{"compound": "GaVO2(OH)2", "space_group": "C2/m", "method": "r2SCAN+rVV10", "calculated band gap [eV]": 1.08}
{"compound": "monoclinic MgGa(CN2)2(OH)", "space_group": "Cc", "method": "r2SCANh", "calculated band gap [eV]": 4.59}
{"compound": "tetragonal HgBe4Te5 (mercury beryllium telluride)", "space_group": "I-4", "method": "HSEsol", "calculated band gap [eV]": 2.49}
{"compound": "orthorhombic AsPSiZn", "space_group": "I212121", "method": "DFT-HSE06", "calculated band gap [eV]": 1.81}
{"compound": "orthorhombic AsCsO3", "space_group": "Cmce", "method": "DD-r2SCANH with spin-orbit coupling", "calculated band gap [eV]": 7.93}
{"compound": "KMg4(PO4)3", "space_group": "Pnnm", "method": "DFT-HSE06", "calculated band gap [eV]": 7.00}
{"compound": "monoclinic BaN4O2SrW2", "space_group": "Pc", "method": "r2SCANh", "calculated band gap [eV]": 1.93}
{"compound": "cubic SrRu2H6 (strontium ruthenium hydride)", "space_group": "Fd-3m", "method": "DFT-HSE06", "calculated band gap [eV]": 1.94}
{"compound": "MgCo2O4", "space_group": "P2/m", "method": "DFT-HSE06", "calculated band gap [eV]": 3.24}
{"compound": "monoclinic CsGaSnS4 (cesium gallium tin sulfide)", "space_group": "P2/c", "experiment": "CsGaSnS4 (α, orthorhombic): band gap = 3.07 eV", "method": "DFT-HSE06", "calculated band gap [eV]": 2.41}
{"compound": "rhombohedral intermetallic NiAu6", "space_group": "R-3m", "method": "DFT-r2SCAN", "calculated band gap [eV]": 0.00}
{"compound": "rhombohedral LiMo2O6 (lithium molybdenum oxide)", "space_group": "R3", "method": "r2SCAN+rVV10", "calculated band gap [eV]": 0.00}